[r2SCAN] amorphous InGaZnO4, In atom (with a share of the trapped electrons; neighbours O at 2.13, 2.15, 2.24, 2.31 and 2.52 Å; nearest metal In at 2.87 Å; 5.05 Å from the defect) at interstitial H (charge -1; as a hydroxyl; nearest metals Ga at 2.4 Å, Ga at 2.4 Å, Zn at 2.6 Å, Zn at 3.1 Å and Zn at 3.1 Å) (remark: a learned potential made the glass; metals trap two of the electrons, and in HSE06 such forms are almost never as stable as charge +1; includes a lasting rearrangement of the glass): Δn_s in the atomic sphere relative to the same atom without the defect = 0.09
[r²SCAN + defect scattering theory] Ti5Si3 (space group P63/mcm) (remark: not checked against measurements; only the initial slope, as a whole at.% may add far less): Δρ_0 per at.% excess Ti, Ti_Si antisite-compensated, dilute limit = 88.7 micro-ohm cm, residual resistivity per at.% excess Si (dilute limit, Si interstitials as the compensating defect) = 76.6 micro-ohm cm
[r²SCAN+rVV10//rev-vdW-DF2] the reaction W(CH3)* → W* + CH3* on W(110) (remark: the same calculation in rev-vdW-DF2 missed its lab check): E_a from the adsorbed reactant = 0.36 eV
[HSE06 ΔSCF on r²SCAN+rVV10 geometries] clean (0001) face of Al2O3 in the alpha phase, C atom (in CHO2; bonded to H and 2 O) of reacted HCOOH (split into CHO2 (on Al) and H (on O)), surface coverage 0.73 nm⁻² (remark: other products may be lower; less sure, as electrons probably drifted into a level that the hole pulls down): C 1s core-level binding energy (CLBE, from the surface's pre-adsorption vacuum level, aligned to one measured peak) = 293.76 eV
[r2SCAN] sinoite (Si2N2O), defect pair of a boron-for-silicon substitution and an oxygen vacancy defect, charge +1, atom: N with 1 B at 1.47 Å and 2 Si at 1.74 to 1.75 Å, 1.5 Å from the defect (remark: the vacancy's electrons may be shared out unevenly): QTAIM atomic charge of N in the ground state = -2.27 e, defect-induced change in the Bader charge on nitrogen = 0.04 e
[rev-vdW-DF2] Ru(tmm)(CO)3 adsorbed on Ru(0001) precovered with 1.9 tmm per nm², 1.59 nm² cell, tmm: trimethylenemethane: shortest Ru-Ru bond length at the adsorbate/surface interface = 2.67 angstrom, smallest bond length between C of the adsorbate and Ru of the surface = 2.01 angstrom, smallest bond length between O of the adsorbate and Ru of the surface = 2.21 angstrom, longest ruthenium-carbon bond length in the adsorbate = 2.31 angstrom, longest carbon-carbon bond length in the adsorbate = 1.49 angstrom, r(C–H) within the adsorbate = 1.14 angstrom
[HISS + one-dimensional multiphonon theory with HSE06 coupling] monoclinic HfO2 (space group P21/c), Rh on Hf's site, net spin 3 μB at charge +2 and 2 μB at charge +1 (remark: the same atoms are lower as another defect; the spin is unsure; a lower electronic state was found; the host also self-traps holes; such values missed their lab check badly, and real capture can be far faster): hole capture cross section by direct multiphonon emission at 300 K for the defect in charge state +1 = 2.5e-19 cm²
[rev-vdW-DF2] a vacancy of Sn in free-standing monolayer SnO (remark: not checked against measurements): E_f^0 referenced to α-tin = 3.08 eV, E_form of the neutral defect, Sn-rich = 3.08 eV, E_form of the neutral defect, O-rich = 0.46 eV